Simulation summary

We ran hybrid DFT (HSE06) on tetragonal ordered Ba0.25Ca0.75MgSbH (I4mm, no. 107) and found that its calculated bandgap energy is 0.83 eV.